Within HSE06 ΔSCF on r2SCAN+rVV10 geometries, a surface Hf atom (bonded to 6 O; 1.3 Å below the surface's top heavy atom; one of 2 alike) of bare amorphous HfO2 (remark: its lab check passed, but had no case like this; one small patch, and a learned potential made the glass; its calibration, in a metal, may not carry over; less sure for a transition metal in a compound) is found to have a Hf 4f7/2 CEBE (vs. vacuum, calibrated to one measured line) of 21.32 eV.
A Hf atom (in Cl3GaHHfO2; bonded to O and 3 Cl, and to O of the surface) of the adsorbed product of the step Ga-O-H* + HfCl4 → Ga-O-HfCl3* + HCl (earlier: GaMe3 binds at O-H and loses Me as CH4, then H2O replaces the grafted group's Me with OH, releasing CH4 (twice)) on α-cristobalite SiO₂(101) slab with single (Q3) silanols at a coverage of 4.9 nm⁻² (coverage 0.61 per nm²) was studied in r2SCAN ΔSCF on r2SCAN+rVV10 geometries (remark: its lab check passed, but had no case like this; its calibration, in a metal, may not carry over; the product may have lower forms; less sure for a transition metal in a compound), where its Hf 4f7/2 binding energy (referenced to the vacuum level of the adsorbate-free surface, calibrated to one measured line) equals 22.63 eV.